Calculated properties

PBE0-D3(BJ)//ωB97X-D3(BJ) run on the gas-phase dissociative electron attachment e⁻ + SnH3Br → SnH2Br + H⁻ (remark: not checked against measurements) finished: thermodynamic threshold energy at 0 K = 2.41 eV
B2GP-PLYP-D3(BJ)//ωB97X-D3(BJ) run on reaction W(NH2)2(g) + e⁻ → W(NH2)⁺(g) + NH2⁻(g) + e⁻ (remark: not checked against measurements; a ground state's spin is unsure) finished: thermodynamic threshold energy at 0 K = 10.15 eV
PBE0-D3(BJ)//ωB97X-D3(BJ) run on gas-phase dissociative electron attachment e⁻ + Mo(vinyl)F5 → Mo(vinyl)F4⁻ + F (remark: not checked against measurements) finished: thermodynamic threshold energy at 0 K = 0.28 eV
ωB97M-V//ωB97X-D3(BJ) run on gas-phase dissociative ionization e⁻ + Co(allyl)(CO)2 → Co(CO)2 + allyl⁺ + 2 e⁻ (remark: not checked against measurements) finished: thermodynamic threshold energy at 0 K = 10.39 eV
PBE0-D3(BJ)//ωB97X-D3(BJ) run on gas-phase dissociative electron attachment e⁻ + Cu(OH)(Me-amd) → Cu(Me-amd)⁻ (rearranged) + OH, Me-amd: N,N'-dimethylacetamidinato (remark: not checked against measurements; the double hybrid and the other functionals disagree) finished: thermodynamic threshold energy at 0 K = 2.36 eV
PBE0-D3(BJ)//ωB97X-D3(BJ) run on dissociative electron capture by gaseous CH2Br2 to give CH2Br + Br⁻ (remark: not checked against measurements) finished: thermodynamic threshold energy at 0 K = -0.55 eV
B2GP-PLYP-D3(BJ)//ωB97X-D3(BJ) run on dissociative electron capture by gaseous CH2I to give CH2 + I⁻ (remark: not checked against measurements) finished: thermodynamic threshold energy at 0 K = -0.18 eV
CCSD(T)//ωB97X-D3(BJ) run on electron-impact fragmentation of TaHCl4 gas into the cation TaHCl3⁺ and the atomic anion Cl⁻ (remark: not checked against measurements) finished: thermodynamic threshold energy at 0 K = 7.77 eV
PBE0-D3(BJ)//ωB97X-D3(BJ) run on gas-phase ion-pair formation e⁻ + TaCl5(NHMe2) → TaCl5⁻ + HNMe2⁺ + e⁻ (remark: not checked against measurements) finished: thermodynamic threshold energy at 0 K = 6.84 eV
ωB97M-V//ωB97X-D3(BJ) run on electron-induced dipolar dissociation of gaseous WH2F into F⁻ and rearranged WH2⁺ (remark: not checked against measurements) finished: thermodynamic threshold energy at 0 K = 10.84 eV
B2GP-PLYP-D3(BJ)//ωB97X-D3(BJ) run on gas-phase dissociative electron attachment e⁻ + GeMe3(OCH2CF3) → GeMe2(OCH2CF3)⁻ + CH3 (remark: not checked against measurements) finished: thermodynamic threshold energy at 0 K = 1.49 eV
PBE0-D3(BJ)//ωB97X-D3(BJ) run on gas-phase dissociative ionization e⁻ + W(O)Me2 → W(O)Me⁺ + CH3 + 2 e⁻ (remark: not checked against measurements; a ground state's spin is unsure) finished: thermodynamic threshold energy at 0 K = 10.77 eV
B2GP-PLYP-D3(BJ)//ωB97X-D3(BJ) run on electron-impact fragmentation of MnI(CO)2 gas into the cation Mn(CO)2⁺ and the atomic anion I⁻ (remark: not checked against measurements; spin-contaminated) finished: thermodynamic threshold energy at 0 K = 6.31 eV
r²SCAN-D4//ωB97X-D3(BJ) run on electron-induced heterolytic dissociation InH3(NH3) → InH3⁻ + NH3⁺ in the gas phase (remark: not checked against measurements) finished: thermodynamic threshold energy at 0 K = 10.02 eV
r²SCAN-D4//ωB97X-D3(BJ) run on gas-phase dissociative electron attachment e⁻ + C4F10 → n-C4F9 + F⁻, parent molecule: decafluorobutane (remark: not checked against measurements) finished: thermodynamic threshold energy at 0 K = 1.85 eV
B2GP-PLYP-D3(BJ)//ωB97X-D3(BJ) run on dissociative attachment process e + BOF → F + BO⁻ in the gas phase (remark: not checked against measurements) finished: thermodynamic threshold energy at 0 K = 4.41 eV
r²SCAN-D4//ωB97X-D3(BJ) run on gas-phase DEA pathway from TiCl3(NC4H8) to the fragment anion NC4H8⁻ and its neutral counterpart TiCl3, ligand: pyrrolidino (remark: not checked against measurements) finished: thermodynamic threshold energy at 0 K = 2.73 eV
B2GP-PLYP-D3(BJ)//ωB97X-D3(BJ) run on gas-phase dissociative electron attachment e⁻ + 2-C4F8 → CF3CFCFCF2 + F⁻, parent molecule: (E)-octafluoro-2-butene (remark: not checked against measurements) finished: thermodynamic threshold energy at 0 K = 1.46 eV
B2GP-PLYP-D3(BJ)//ωB97X-D3(BJ) run on gas-phase ion-pair formation e⁻ + P(OMe)2 → P(OMe)⁺ + OCH3⁻ + e⁻ (remark: not checked against measurements) finished: thermodynamic threshold energy at 0 K = 9.93 eV
B2GP-PLYP-D3(BJ)//ωB97X-D3(BJ) run on cleavage of gaseous (MgF2)2 into the monomer anion MgF2⁻ and a neutral MgF2 monomer upon electron capture (remark: not checked against measurements) finished: thermodynamic threshold energy at 0 K = 1.89 eV
ωB97M-V//ωB97X-D3(BJ) run on Cl-atom loss on electron ionization of gaseous CoOCl2 (products: CoOCl⁺ + Cl + 2 e⁻) (remark: not checked against measurements; a ground state's spin is unsure) finished: thermodynamic threshold energy at 0 K = 12.74 eV
PBE0-D3(BJ)//ωB97X-D3(BJ) run on the gas-phase dissociative ionization e⁻ + SiMe(NC4H8) → Si(NC4H8)⁺ + CH3 + 2 e⁻, ligand: pyrrolidino (remark: not checked against measurements) finished: thermodynamic threshold energy at 0 K = 9.37 eV
CCSD(T)//ωB97X-D3(BJ) run on O-atom loss on electron ionization of gaseous Zr(O)H2 (products: ZrH2⁺ + O + 2 e⁻) (remark: not checked against measurements; some of this molecule's thresholds have a large triples correction) finished: thermodynamic threshold energy at 0 K = 15.06 eV
B2GP-PLYP-D3(BJ)//ωB97X-D3(BJ) run on electron-induced ion-pair dissociation of gaseous InH2(NiPr2) into the InH2⁻ anion and a rearranged NiPr2⁺ cation (remark: not checked against measurements) finished: thermodynamic threshold energy at 0 K = 6.50 eV